Computed values

With DFT (r2SCAN), we obtain for an In atom (neighbours O at 2.06, 2.15, 2.15, 2.38 and 2.40 Å; nearest metal Ga at 3.01 Å; 1.93 Å from the defect) with the most spin in its sphere at an O vacancy (charge +1; the missing O was bonded to 2 In and 1 Ga; nearest metals Ga at 1.3 Å, In at 1.9 Å, In at 2.7 Å, Ga at 3.3 Å and Zn at 3.6 Å) in a-InGaZnO4 (low density, 5.53 g/cc) (remark: a learned potential made the glass; this form is never the stable one in HSE06) a s-orbital spin population in the atom's PAW sphere of 0.061 electrons, a p-orbital spin population in the atom's PAW sphere of 0.058 electrons and a nd↑ − nd↓ in the atom's PAW sphere of 0.014 electrons.